Simulation summary

Q: What does LAK on r2SCAN geometries give for a Ga atom (bonded to 4 O and 1 H; to 4 O without the defect; 1.97 Å from the defect) at interstitial H (charge -1; as H on metal; nearest metals Zn at 1.6 Å, Ga at 2.0 Å, Zn at 2.2 Å, Zn at 2.8 Å and Ga at 2.9 Å) in a-InGaZnO4 cooled at a rate of 3 × 10¹² K/s (remark: such values missed their lab check; a learned potential made the glass; usually not the lowest form at this charge)?
A: The gallium-71 quadrupolar coupling C_Q is -14.9 MHz.